Computed values

| crystal | system | functional | remark | isotropic ⁹¹Zr hyperfine coupling a [MHz] |
|---|---|---|---|---|
| monoclinic zirconium oxide | Pd_Zr defect, charge -3, spin 1/2, about C1 symmetry, nucleus: Zr with 7 O at 2.06 to 2.32 Å, 2.93 Å from the atom with the most spin | DD-PBE0 on HSE06 geometries | hardly checked against measurements for such a metal; the isotropic part is numerically unsure by about 3 MHz; the isotropic part lacks core polarization | 2.31 |